Calculated properties

When tetragonal WMn₂Pt (P4/mmm) is calculated with HSE06 hybrid DFT, the theoretical band gap is 0.0 eV.
We ran RS-DDH+SOC on Sr2HfTe4 (Pbam) and found that its theoretical band gap is 0.9 eV.
We ran HSE06 hybrid DFT on SrPtGe3 (I4mm) (+3.6% uniaxial strain along [001]) and found that its theoretical band gap is 0.0 eV. Measurements on unstrained SrPtGe3 (BaNiSn3 type, I4mm) find a band gap of 0 eV (a metal, no gap).
We ran B1WC on trigonal ordered Cd₀.₁₂₅Hg₀.₃₇₅Zn₀.₅Se (P3m1) and found that its theoretical band gap is 0.7 eV.